First-principles data

At the PET-OMAD-S+D3(BJ) (machine-learned potential) level, zinc indium tin antimonide (ZnIn$_2$SnSb$_4$) in Amm2 shows a ΔE vs. I$\bar{4}$2m order of 6.620 meV atom⁻¹.
According to r2SCAN, AsVO4 in I41/a has an average electron effective mass of 0.85 m_e.